[DFT (r2SCAN)] Ra3Si2B6O16 [P-1, no. 2]: average partial charge on radium by Bader partitioning = 1.71 e, average partial charge on silicon by Bader partitioning = 3.33 e, average partial charge on boron by Bader partitioning = 2.43 e, average partial charge on oxygen by Bader partitioning = -1.65 e
[DFT (r2SCAN)] La4As3O4 [Amm2, no. 38]: average partial charge on lanthanum by Bader partitioning = 2.01 e, average partial charge on arsenic by Bader partitioning = -0.87 e, average partial charge on oxygen by Bader partitioning = -1.36 e
[DFT (r2SCAN)] Mg2ZnAsN [P4/mmm, no. 123]: average partial charge on magnesium by Bader partitioning = 1.68 e, average partial charge on zinc by Bader partitioning = 0.82 e, average partial charge on arsenic by Bader partitioning = -2.06 e, average partial charge on nitrogen by Bader partitioning = -2.12 e
[r2SCAN+U+rVV10] BaAgCuCl5 [C2/c, no. 15]: average partial charge on silver by Bader partitioning = 0.72 e, average partial charge on barium by Bader partitioning = 1.64 e, average partial charge on copper by Bader partitioning = 0.85 e, average partial charge on chlorine by Bader partitioning = -0.64 e
[DFT (r2SCAN)] Na8As2S [C2/m, no. 12]: average partial charge on sodium by Bader partitioning = 0.79 e, average partial charge on arsenic by Bader partitioning = -2.29 e, average partial charge on sulfur by Bader partitioning = -1.73 e
[DFT (r2SCAN)] TiFe2Ir [F-43m]: average partial charge on titanium by Bader partitioning = 1.47 e, average partial charge on iron by Bader partitioning = 0.13 e, average partial charge on iridium by Bader partitioning = -1.73 e
[r2SCAN+rVV10] C7H6O5 [P2_1/c, no. 14]: average partial charge on carbon by Bader partitioning = 0.48 e, average partial charge on hydrogen by Bader partitioning = 0.46 e, average partial charge on oxygen by Bader partitioning = -1.23 e
[DFT (r2SCAN)] Ta3W [Cmmm, no. 65]: average partial charge on tantalum by Bader partitioning = 0.16 e, average partial charge on tungsten by Bader partitioning = -0.48 e
[DFT (r2SCAN)] KPb2F5 [Cmcm, no. 63]: average partial charge on potassium by Bader partitioning = 0.90 e, average partial charge on lead by Bader partitioning = 1.59 e, average partial charge on fluorine by Bader partitioning = -0.82 e
[DFT (r2SCAN)] Ca5Rh [Pnma]: average partial charge on calcium by Bader partitioning = 0.73 e, average partial charge on rhodium by Bader partitioning = -3.67 e
[DFT (r2SCAN)] BaAg3Si [P4/nmm, no. 129]: average partial charge on barium by Bader partitioning = 1.29 e, average partial charge on silver by Bader partitioning = -0.34 e, average partial charge on silicon by Bader partitioning = -0.26 e
[r2SCAN+U] Ba3Ti3O8 [P-1, no. 2]: average partial charge on barium by Bader partitioning = 1.52 e, average partial charge on titanium by Bader partitioning = 2.07 e, average partial charge on oxygen by Bader partitioning = -1.35 e
[DFT (r2SCAN)] Li4Ho3YS8 [R-3m, no. 166]: average partial charge on lithium by Bader partitioning = 0.91 e, average partial charge on holmium by Bader partitioning = 1.95 e, average partial charge on yttrium by Bader partitioning = 2.02 e, average partial charge on sulfur by Bader partitioning = -1.44 e
[DFT (r2SCAN)] Ni6AlSn [P4/mmm, no. 123]: average partial charge on nickel by Bader partitioning = -0.43 e, average partial charge on aluminum by Bader partitioning = 2.01 e, average partial charge on tin by Bader partitioning = 0.58 e
[DFT (r2SCAN)] Y5Ge2O12 [C2/m, no. 12]: average partial charge on yttrium by Bader partitioning = 2.25 e, average partial charge on germanium by Bader partitioning = 2.52 e, average partial charge on oxygen by Bader partitioning = -1.36 e
[r2SCAN+U] La2NiRhO6 [C2/m, no. 12]: average partial charge on lanthanum by Bader partitioning = 2.16 e, average partial charge on nickel by Bader partitioning = 1.35 e, average partial charge on rhodium by Bader partitioning = 1.58 e, average partial charge on oxygen by Bader partitioning = -1.21 e